DFT results

hexagonal Na2Cd2GeSn (space group P-6m2, hexagonal) by PBEsol+SOC -> formation enthalpy -0.09 eV atom⁻¹
tetragonal Zr8Mo (space group I4/mmm, tetragonal) by r²SCAN -> formation enthalpy 0.08 eV atom⁻¹